formula & case & theory & remark & result \\
\hline
4-layer WSe2 with AbA BcB AbA BcB stacking & stacking listed bottom to top, anions in uppercase & rev-vdW-DF2 with spin-orbit coupling & not checked against measurements & absolute Γ-point VBM position (referenced to the vacuum above) -5.072 eV; proportion of the valence-band-edge state localised in layer 1 from the bottom 11 %; proportion of the valence-band-edge state localised in layer 2 from the bottom 44 %; proportion of the valence-band-edge state localised in layer 3 from the bottom 36 %; proportion of the valence-band-edge state localised in layer 4 from the bottom 9 %; conduction band edge at a fraction 0.56 of the path from Γ to K with respect to the vacuum level above the slab -4.127 eV \\
a 5-layer stack of BN in Ab Bc Ab Ba Ab stacking & sites lettered from the bottom, anions in capitals & optB86b-vdW & not checked against measurements & energy of the valence band top measured from the vacuum level above -6.004 eV; CBM vs. vacuum (top surface) -1.731 eV \\
5-layer stack of WS2 in AbA BaB CbC BaB AbA stacking & stacking listed bottom to top, anions in uppercase & optB86b-vdW & not checked against measurements & energy of the valence band top measured from the vacuum level above -5.351 eV; CBM vs. vacuum (top surface) -4.244 eV \\
a bilayer of α-In2Se3 (fourfold side down) on α-In2Se3 (fourfold side up) in AcBbA CbBaC stacking & sites lettered from the bottom, anions in capitals & rev-vdW-DF2 with spin-orbit coupling & not checked against measurements & absolute Γ-point VBM position (referenced to the vacuum above) -6.423 eV; proportion of the valence-band-edge state localised in layer 1 from the bottom 50 %; proportion of the valence-band-edge state localised in layer 2 from the bottom 50 %; vacuum-aligned CBM at the Gamma point (top-side vacuum reference) -6.010 eV; projected weight of the lowest-energy conduction band state on layer 1 from the bottom 50 %; projected weight of the lowest-energy conduction band state on layer 2 from the bottom 50 % \\
5-layer stack of MoS2 in AbA BcB CaC BcB CbC stacking & stacking listed bottom to top, anions in uppercase & rev-vdW-DF2 with spin-orbit coupling & not checked against measurements & absolute Γ-point VBM position (referenced to the vacuum above) -5.499 eV; proportion of the valence-band-edge state localised in layer 1 from the bottom 4 %; proportion of the valence-band-edge state localised in layer 2 from the bottom 25 %; proportion of the valence-band-edge state localised in layer 3 from the bottom 45 %; proportion of the valence-band-edge state localised in layer 4 from the bottom 23 %; proportion of the valence-band-edge state localised in layer 5 from the bottom 4 % \\
4-layer stack of InSe in AbbA BccB CaaC AbbA stacking & stacking listed bottom to top, anions in uppercase & optB86b-vdW & not checked against measurements & energy of the valence band top measured from the vacuum level above -5.613 eV; CBM vs. vacuum (top surface) -4.940 eV \\